[r²SCAN+rVV10 with HSE06 band edges] CaO(100)/RuAl2(001) interface: valence band offset (CaO relative to RuAl2) = -3.32 eV, conduction band offset (CaO relative to RuAl2) = 1.40 eV
[r²SCAN+rVV10 with HSE06 band edges] GaSb(100)/RbN3(001) interface: valence band offset (GaSb relative to RbN3) = 2.52 eV, conduction band offset (GaSb relative to RbN3) = -2.43 eV
[r²SCAN+rVV10 with HSE06 band edges] Fm-3m KCl(100) on Fm-3m CaTe(100), fit 2: valence band offset (KCl relative to CaTe) = -3.18 eV, conduction band offset (KCl relative to CaTe) = 1.39 eV
[r²SCAN+rVV10 with HSE06 band edges] Fm-3m CaF2(110) on I-42d CuBSe2(101), fit 2: valence band offset (CaF2 relative to CuBSe2) = -5.00 eV, conduction band offset (CaF2 relative to CuBSe2) = 2.15 eV
[r²SCAN+rVV10 with HSE06 band edges] ZnSe(110)/SnO2(110) interface, fit 2: valence band offset (ZnSe relative to SnO2) = 1.85 eV, conduction band offset (ZnSe relative to SnO2) = 1.34 eV
[r²SCAN+rVV10 with HSE06 band edges] BiOBr(001)/BiOCl(001) interface: valence band offset (BiOBr relative to BiOCl) = 0.375 eV, conduction band offset (BiOBr relative to BiOCl) = -0.194 eV
[r²SCAN+rVV10 with HSE06 band edges] Fm-3m LiBr(100) on P63/mmc CuScO2(11-20): valence band offset (LiBr relative to CuScO2) = -1.25 eV, conduction band offset (LiBr relative to CuScO2) = 1.23 eV
[r²SCAN+rVV10 with HSE06 band edges] KH(100)/SrZnF4(001) interface: valence band offset (KH relative to SrZnF4) = 4.39 eV, conduction band offset (KH relative to SrZnF4) = 1.24 eV
[r²SCAN+rVV10 with HSE06 band edges] monoclinic BiVO4(010)/LuNbO4(010) interface: valence band offset (BiVO4 relative to LuNbO4) = 0.985 eV, conduction band offset (BiVO4 relative to LuNbO4) = -1.08 eV
[r²SCAN+rVV10 with HSE06 band edges] MgO(100)/PbS(100) interface: valence band offset (MgO relative to PbS) = -1.81 eV, conduction band offset (MgO relative to PbS) = 4.44 eV
[r²SCAN+rVV10 with HSE06 band edges] cubic HfO2(110)/SiB3(010) interface: valence band offset (HfO2 relative to SiB3) = -2.93 eV, conduction band offset (HfO2 relative to SiB3) = 0.316 eV
[r²SCAN+rVV10 with HSE06 band edges] CaI2(0001)/BaF2(111) interface: valence band offset (CaI2 relative to BaF2) = 2.20 eV, conduction band offset (CaI2 relative to BaF2) = -2.36 eV